{"compound": "AcNaSbH", "space_group": "No. 187", "method": "DFT (PBEsol)", "E_form [eV/atom]": -0.66}
{"compound": "HfZnF6", "space_group": "No. 225", "method": "r2SCAN meta-GGA", "E_form [eV/atom]": -3.56}
{"compound": "Ga2InBAs4", "space_group": "No. 160", "method": "r2SCAN meta-GGA", "E_form [eV/atom]": -0.14}
{"compound": "Li2GeO3", "space_group": "No. 19", "method": "DFT (PBEsol)", "E_form [eV/atom]": -1.92}
{"compound": "3R-GaCuO2", "method": "RPA@r2SCAN", "E_form [eV/atom]": -1.58}
{"compound": "A-type Y2O3", "space_group": "P-3m1", "measured": "Y2O3 (Ia-3): formation enthalpy = -1906.7 kJ/mol", "method": "rVV10", "E_form [eV/atom]": -3.74}
{"compound": "InGaAl3N5", "space_group": "Imm2", "method": "PET-OMat-S (machine-learned potential)", "E_form [eV/atom]": -0.92}
{"compound": "Bi3Sn2Hg2As", "space_group": "No. 5", "method": "r2SCAN meta-GGA", "E_form [eV/atom]": 0.07}
{"compound": "NiYC2", "space_group": "No. 38", "method": "DFT-LDA", "E_form [eV/atom]": -0.44}
{"compound": "BeNa4As2", "space_group": "No. 166", "method": "SevenNet-l3i5 (machine-learned potential)", "E_form [eV/atom]": -0.41}
{"compound": "C5Ge2Si3", "space_group": "No. 44", "method": "SG4", "remark": "doubtful: it includes the strain energy of another functional's geometry", "E_form [eV/atom]": 0.63}
{"compound": "Ru2GaV", "space_group": "No. 123", "method": "DFT-LDA", "E_form [eV/atom]": -0.37}